Calculated properties

the (11-20) rhombohedral ZnInAsSe surface (R3m, rhombohedral) (8.3 Å thick film) was studied in HSE06, where its average nearest-neighbor distance equals 2.488 Å, its separation of the film's two opposite outermost atomic planes equals 7.138 Å and its shortest interatomic distance equals 2.435 Å.
Within r2SCAN+D3(BJ)-ATM, the (101) surface of Ti4RhPd (P4/mmm) (11.6 Å film) is found to have a γ_surf of 2.54 J m-2.
monoclinic ordered Mg0.2Zn0.8Se0.2Te0.1S0.7 (Pm, monoclinic) was studied in HSE06 (remark: doubtful: it includes the strain energy of another functional's geometry), where its MgZn4SeTe4–MgZn4SeS4 mixing energy (R3m endmembers as reference) equals 9.944 meV per atom.
A neutral Ir-on-Ag antisite defect in tetragonal Ru6IrAg (P4/mmm, tetragonal) (32 atoms per supercell) was studied in r²SCAN, where its mean radial shift ⟨Δr⟩ of the defect's first neighbours (negative if inward) equals -0.044 Å and its greatest distance moved by any host atom equals 0.049 Å.
trigonal BaMoWO6 (P312, trigonal) was studied in r²SCAN, where its net spin moment equals 0.22 μ_B/atom.
Within r²SCAN, the (001) orthorhombic SrGaP surface (Pnma, orthorhombic) (8.7 Å thick film) (remark: doubtful) is found to have a vacuum work function of 3.59 eV.
Br substituting for N in InN (F-43m) (1 in 16) was studied in HSE06 (remark: doubtful), where its total spin magnetic moment of the cell equals 0.250 μ_B and its maximum site-projected spin moment equals 0.009 μ_B.
Within PET-OMat-S (machine-learned potential), monoclinic Ti2V6C4As3P (Cm, monoclinic) is found to have a polycrystalline shear wave velocity of 4.475 km/s and a θD from the mean sound velocity of 643.5 K.